Crystal; Symmetry; Functional; Remark; Formation energy per atom [eV atom⁻¹]
WGeSi; I4mm; SevenNet-l3i5 (machine-learned potential); -; -0.15
HfSnO4; I4_1/a; SevenNet-0 (machine-learned potential); -; -2.56
Cs2Rb2Fe3O5; P-1; PBE+U; -; -1.42
ReCuPt4Ga2; R-3m; WC; doubtful: it includes the strain energy of another functional's geometry; -0.11
ScVMo2; P2/m; PBEsol; -; 0.12
ScSb3Se2Te4; Pm; PET-OMat-S+D3(BJ) (machine-learned potential); -; -0.48
rhombohedral BiAlO3; -; PBE; doubtful: it includes the strain energy of another functional's geometry; -1.92
W5MoN6; P-6m2; PET-OMat-S (machine-learned potential); -; -0.25
SnSi15; Amm2; PET-OMAD-S (machine-learned potential); -; 0.03
Pd2Ni2GeSi3; Pm; WC; -; -0.46
In2Ga2NAs3; R3m; PET-OMat-S (machine-learned potential); -; -0.13
LiVF4; I4_1md; PBE; doubtful: it includes the strain energy of another functional's geometry; -2.85